DFT results

Crystal & System & Theory & Remark & ¹⁷O C_Q [MHz] & Electric field gradient asymmetry parameter \\
\hline
reduced-density amorphous InGaZnO$_{4}$ (ρ = 5.24 g cm⁻³) & O atom (bonded to 1 In, 1 Ga and 1 Zn at 1.82 to 2.08 Å), quenched, defect-free, sample ID 7 & r2SCAN & such values missed their lab check; a learned potential made the glass & 4.33 & 0.22 \\